Simulation summary

crystal, system, theory, remark, ¹⁷O quadrupolar coupling constant C_Q [MHz]
InGaZnO4 (amorphous), "O atom (bonded to 1 Ga and 2 Zn; 2.98 Å from the defect) at an O vacancy holding one H (charge -1; as H on metal; the missing O was bonded to 2 In, 1 Ga and 1 Zn; nearest metals Zn at 1.6 Å, Ga at 2.2 Å, In at 2.4 Å, Ga at 3.1 Å and In at 3.3 Å)", LAK on r²SCAN geometries, "such values missed their lab check; a learned potential made the glass; metals trap two of the electrons, and in HSE06 such forms are almost never as stable as charge +1", 4.88